Computed values

DD-r²SCAN run on α-quartz SiO₂ (No. 154), Sn-Ge pair (SnSi–GeSi), N↑ − N↓ equivalent to 1 μB at q = -1 and 0 μB at q = -2 (remark: the same atoms are lower as another defect; such barriers missed their lab check, and real ones can be far lower) finished: classical electron capture barrier at charge -1 from the configuration coordinate diagram = 0.07 eV, Marcus barrier for electron capture in charge state -1 = 0.06 eV
PBEsol ΔSCF on r²SCAN+rVV10 geometries run on F–Si(100)(2×1) with one Si–F bond per dimer atom, Ru atom (in O2Ru; bonded to 2 O, and to 2 Si of the surface) of reacted RuO4 (split into O2Ru (on Si) and 2 × O (on Si)), θ = 0.85 nm⁻² (remark: not checked against measurements; other products may be lower; less sure, as electrons probably drifted into a level that the hole pulls down; less sure for a transition metal in a compound) finished: Ru 3d5/2 chemical shift referenced to the ruthenium atom bonded to 4 O in the free RuO₄ molecule = -7.02 eV
DD-PBE0 on HSE06 geometries run on monoclinic HfO2 (P21/c), Nb on Hf's site next to interstitial O, charge -2, spin 1/2, about C1 symmetry, nucleus: O with 2 Hf at 2.02 to 2.10 Å and 1 Nb at 2.05 Å, 2.05 Å from the atom with the most spin finished: isotropic ¹⁷O hyperfine constant A_iso = 2.85 MHz, A_dip(¹⁷O) (A∥ = A_iso + 2A_dip) = -4.51 MHz, ¹⁷O nuclear quadrupole coupling e²Qq/h = -1.83 MHz, atomic spin population (Voronoi partitioning) = 0.039 electrons
RPBE at r²SCAN's lattice run on hafnon (HfSiO₄), Si-F pair (SiHf–FO), charge 0, C1 symmetry, local vibrational mode: the only one, mainly a stretch of Si-F, in a phonon gap (remark: its lab check passed, but had no case like this) finished: harmonic frequency ω = 797 1/cm
r2SCAN run on Sb_W in a-WSi₂, site average (remark: not checked against measurements; a learned potential made the glass) finished: formation energy of the substitutional atom, bulk Sb and W references = 3.14 eV
r²SCAN ΔSCF on HSE06 geometries run on SiO2 on the polar faces of GaN, N atom (bonded to 4 Ga at 1.87 to 1.98 Å; 2.0 Å from the defect's centre; 1.6 Å into the GaN from the interface at the Ga face (0001) of GaN) at a Ga dangling bond (backed by three N) (charge 0; spin moment 1 μB; 0.7 Å into the GaN from the interface at the Ga face (0001) of GaN) in a stack (remark: atoms' shifts narrowly missed their lab check; one small model of the interface; the mean of any spin-split line) finished: defect-induced shift in the N 1s binding energy of the same atom = -0.07 eV
r²SCAN with HSE06 band edges run on C-type Sc₂O₃, Pt-for-Sc substitution (PtSc), 24d site, coordinated by 6 O at 2.12 Å on average, elemental reservoirs (remark: not checked against measurements) finished: formation energy for EF in the middle of the band gap = 9.59 eV, preferred defect charge q with the electron chemical potential at mid-gap = 0.00 e
rev-vdW-DF2 run on bare Ir(111), band of the antisymmetric Si-C stretch of CH3 bonded to Si (mixed with the rock of CH3 bonded to Si; 2 modes per cell) at the reacting site before the step SiMe3* → SiMe2* + Me* (earlier: SiMe3(NMe2) dissociates at its bond to NMe2), 1.0 nm² cell (remark: not checked against measurements) finished: infrared intensity I⊥ (per cell, field perpendicular to the surface plane) = 0.2 km/mol
LAK on r²SCAN geometries run on amorphous Ga2O3, Ga atom (bonded to 5 O at 1.90 to 2.10 Å), defect-free, quenched sample 7 (remark: such values missed their lab check; a learned potential made the glass) finished: ⁷¹Ga NMR quadrupolar coupling parameter C_Q = 19.0 MHz
PBEsol ΔSCF on r²SCAN+rVV10 geometries run on pristine platinum (111) substrate, surface Pt atom (bonded to 9 Pt, and to Si of the adsorbate; 0.1 Å above the adsorbate-free surface's top heavy atom; one of 2 alike) beside the adsorbed product of the step SiH2Cl* → SiH2* + Cl* (earlier: SiH2Cl2 dissociates at its bond to Cl), θ = 0.94 nm⁻² (remark: its lab check passed, but had no case like this; the program warned about the relaxation's electronic state; the product may have lower forms) finished: Pt 4f7/2 binding energy (referenced to the Fermi level, calibrated to one measured line) = 71.30 eV, EB(Pt 4f7/2) − EB(substrate Pt 4f7/2) = 0.24 eV
DD-r²SCAN run on c-In₂O₃, Zn-Hf pair (ZnIn–HfIn), lowest-energy configuration for each charge state (remark: not checked against measurements) finished: lowest principal value of the force dipole tensor at defect charge q = 0 (positive when it dilates the crystal) = -6.7 eV, intermediate eigenvalue of the elastic dipole tensor in charge state 0 (positive for lattice expansion) = -5.5 eV, P1 in the 0 charge state (elastic dipole principal values ordered P1 ≥ P2 ≥ P3, positive for dilatation of the crystal) = -5.0 eV
r²SCAN molecular dynamics run on initially bare MgO(100), then modified (O replaced by 2 Cl: 0.7 per nm²), recoil ejection of MgCl from the surface, kick along the outward normal to the group MgCl as a whole with ligands that it shared with its neighbours, which has 4 Mg-O and 3 Cl-Mg bonds to the surface and whose Mg lies 2.45 Å below the highest atom, 1.41 nm² cell at 0 K, one trajectory after a recoil of 15.18 eV finished: magnetic moment enclosed by the atom-centred spheres of the MgCl at a simulation time of 68.51 fs = 0.00 Bohr magnetons, magnetic moment enclosed by the atom-centred spheres of the MgCl at a simulation time of 85.85 fs = 0.00 Bohr magnetons, magnetic moment enclosed by the atom-centred spheres of the MgCl at a simulation time of 106.07 fs = 0.00 Bohr magnetons, magnetic moment enclosed by the atom-centred spheres of the MgCl at a simulation time of 135.38 fs = 0.14 Bohr magnetons